{"formula": "Sc2AlN3", "sg": "I4/mmm", "xc": "GGA-PBE", "GH [GPa]": 154.7, "isotropic Young's modulus in the Voigt–Reuss–Hill (VRH) scheme [GPa]": 369.9, "elastic constant C11 [GPa]": 419.2, "elastic constant C12 [GPa]": 53.15, "elastic constant C13 [GPa]": 126.7}
{"formula": "Pt₂Pd₂GeSi", "sg": "Cm, #8", "case": "-1.2% uniaxial deformation along [010]", "xc": "r²SCAN", "computed band gap [eV]": 0.0}